With B3LYP-D4/C-PCM with 12 explicit outer waters, we obtain for the aqueous [AsO(OH)2]⁻ ion (singlet, trigonal-pyramidal structure) a mean bond length from As to oxo of 1.729 Å, a mean bond length from As to hydroxide of 1.858 Å, a mean number of hydrogen bonds donated to the outer waters of 2 and a mean number of hydrogen bonds accepted from the outer waters of 6.3.